Calculated properties

Li2CrMn2O7 in P-1 / PBE+U / formation energy: -2.08 eV/atom